First-principles data

| formula | symmetry | theory | largest single-site spin moment (m_max) [μ_B] |
|---|---|---|---|
| magnesium nickel oxide Mg2NiO3 | No. 164 | BEEF-vdW | 1.552 |